Calculated properties

## AlBP2 [I-42d]
DFT-r2SCAN results
K_0: 121 GPa